Calculated properties

Crystal, Symmetry, Theory, ΔE(VB1–VB2) [eV]
C11H12N6O3, Cc, r2SCAN+rVV10, 0.07
P4O9, R-3c, r2SCAN+rVV10, 0.11
Ca5O6H2, P-3m1, r2SCAN+rVV10, 0.00
SrLa2O4, Cmcm, r2SCAN, 0.12
Tl(NO3)3·3H2O, R-3, r2SCAN+rVV10, 0.00
Er2SiO4Se, Pbcm, r2SCAN, 0.00
TiYKO4, Pbcm, r2SCAN, 0.00
C12H20Cl2N2OPt, P-1, r2SCAN+rVV10, 0.00
RbZnAuS2, Cmme, r2SCAN+rVV10, 0.75
B8O, Pm, r2SCAN, 0.59
Al2SrSe4, Cccm, r2SCAN+rVV10, 0.00
K3ErSi3O8(OH)2, Pnma, r2SCAN, 0.00
C12H4B2Br2Cl4, C2/c, r2SCAN+rVV10, 0.00
TeO3, Pnma, r2SCAN, 0.00
ZnMgSeS, P3m1, r2SCAN, 0.00
Cs4KCuSb2, R-3m, r2SCAN+rVV10, 0.26
MgCs2GeS4, Fddd, r2SCAN+rVV10, 0.00
LiTlTe2, I-42d, r2SCAN+rVV10, 0.00
SnLiNaO3, C2/m, r2SCAN, 0.00
Nb3Cs2O5Cl7, C2/c, r2SCAN+rVV10, 0.00
Na2SrZnSb2, Pmc21, r2SCAN+rVV10, 0.05
BaGa2Ge2O8, P21/c, r2SCAN, 0.00
C7H2NBr3, P21/m, r2SCAN+rVV10, 0.00
LaBa2CsBr8, Pmmm, r2SCAN+rVV10, 0.28